First-principles data

compound  symmetry  system  theory  remark  result
triclinic Cu4Ge2Te3Se3  P1  -  AM05  -  computed band gap 0.00 eV
BaInTaO5  -  (110) film, ≈11-Å-thick layer with the outermost Ba substituted by Pb, indices in the ordered crystal's lattice basis  HISS  -  ionization energy 7.78 eV
hexagonal YCoGa  P-62m  -  PBEsol  -  formation energy per atom -0.47 eV atom⁻¹
Ca2NiWO6  P21/c  N substituting for O (site 3 of 3), 1 in 24  r2SCAN  -  computed energy gap between occupied and unoccupied states 0.211 eV
orthorhombic BaTeSe (100)  Imm2  slab thickness = 8.7 Å  r2SCAN+SOC  -  electronic density of states near the Fermi level (within about 0.2 eV) 0.215 states/eV per atom
Sr2Au4InGa3  P-4m2  neutral Au interstitial, 30-atom cell, from the pure elements  MACE-MPA-0 (machine-learned potential)  -  defect formation enthalpy ΔHf 0.61 eV
HgTeSe2  -  substitutional sulfur impurity at the selenium site in a sheet, sublattice concentration 1/24  r2SCAN  -  substitutional energy 0.07 eV
monoclinic zinc tungsten oxide  P2/c  substitutional rhenium impurity at the zinc site, sublattice concentration 1/4  N12  -  net spin magnetisation per cell 0.999 μ_B; maximum spin magnetic moment on a single atom 0.816 μ_B
VWRhPt  Pmmm  Ni substituting for Pt, 1 in 8  PBEsol  -  electronic density of states near the Fermi level (within about 0.4 eV) 0.659 states/eV per atom
monoclinic Au4Ag5In (100)  C2/m  slab thickness = 7.2 Å  HSE06  doubtful: it includes the strain energy of another functional's geometry  surface formation energy 0.94 J/m^2
triclinic Hf2S2SeTe  P1  -  optB88-vdW  -  electronic density of states near the Fermi level (within about 0.4 eV) 0.169 states/eV per atom
AuCu3Zn4  P4/mmm  Sn substituting for Zn, 1 in 16  HISS  doubtful: it relaxed to a cell whose proportions differ from the given one's by over 8%  electronic density of states near the Fermi level (within about 0.4 eV) 0.195 states/eV per atom
SrCu2O3  Pmmn  -  PBEsol  -  lattice constant a 3.911 Å; lattice parameter b 11.43 Å; cell parameter along the c axis 3.492 Å
Rh8FeCo  Cmmm  -  PBEsol  -  electronic density of states near the Fermi level (within about 0.4 eV) 1.341 states/eV per atom; spin polarization near the Fermi level 1.98 %; maximum spin magnetic moment on a single atom 2.556 μ_B; mixing energy relative to Rh4Co and Rh4Fe in the I4/mmm structure -7.116 meV per atom
Sc2FeAu  P4/mmm  neutral Sc vacancy, 32-atom cell, from the pure elements  r2SCAN  -  defect formation enthalpy ΔHf 3.24 eV
tetragonal Ba2Au4GaGe3  P-4m2  -  r2SCAN+SOC  -  electronic density of states near the Fermi level (within about 0.4 eV) 0.447 states/eV per atom